{"compound": "Sc4Ag4Te7Se", "space_group": "R3m, No. 160", "method": "HSE06", "calculated minimum vertical band gap [eV]": 1.191}